Simulation summary

At the PBE0-1/3 level, ordered CdS0.25Se0.5Te0.25 (space group P-4m2, No. 115) (ε_[001] = -0.5%, uniaxial) shows a theoretical band-gap energy of 2.61 eV.

According to PBEsol, Pb2SnTiO6 (space group Fm-3m, No. 225) has a cell volume per atom of 12.8 A^3/atom.

According to r2SCAN, PdB (space group I41/amd) (on the lattice of CoB) has a DOS within ~0.2 eV of EF of 0.384 states/eV per atom, a Hill shear modulus of 189.1 GPa, a modulus of elasticity (Hill average) of 526.9 GPa, a second-order elastic constant C11 of 936.9 GPa, a second-order elastic constant C12 of 722.1 GPa and a second-order elastic constant C13 of 730.7 GPa.

According to HSE06, C14H24N2NiO15P4 (space group C2/c, No. 15) (at 1 GPa) has a magnetic moment per atom of 0.03 μ_B/atom.

At the MS-PBEl level, TaS2 (tantalum disulfide) (space group R-3m, No. 166) (ε_[0001] = -2%, uniaxial) shows a DOS within ~0.2 eV of EF of 0.508 states/eV per atom.

At the HSE06 level, CaNi4O8 (space group R-3m, No. 166) shows a highest spin magnetic moment among all atomic sites of 1.697 μ_B.

According to optB86b-vdW, MgSiO3 (magnesium metasilicate) (space group P21/c, No. 14) (+2% biaxial strain parallel to (100)) has a CBM effective mass of 0.44 m_0.

According to PET-OMAD-S (machine-learned potential), Cu3AsS4 (space group Pmc21, No. 26) has a bulk modulus of 71 GPa.

According to PBEsol+DMFT, MnFeCo6 (space group Pmmm, No. 47) has a theoretical band-gap energy of 0.00 eV.

At the rVV10 level, Hf2ReS3Se3 (space group Cm, No. 8) shows a DOS within ~0.2 eV of EF of 0.249 states/eV per atom.

According to MACE-MPA-0 (machine-learned potential), Au3TaS3Te (space group R3m, No. 160) has a wavenumber of the lowest-lying optical phonon at the Brillouin zone centre (negative if imaginary) of 14.22 cm⁻¹.

At the LDA level, Mn2HgS2Te (space group I-4m2, No. 119) (remark: not the ground state) shows a DOS within ~0.2 eV of EF of 0.574 states/eV per atom, a spin polarization P close to the Fermi level of -46.71 % and a highest spin magnetic moment among all atomic sites of 3.979 μ_B.